- Ag2 Al2 S3 Te1 [C2]: PET-OMat-S (machine-learned potential) V/N 24 Å³ per atom
- Ba1 Bi1 Br1 Ca1 [R-3m], -4.5% uniaxial strain along [1-100], other dimensions held: HSE06 theoretical minimum vertical band gap 2.503 eV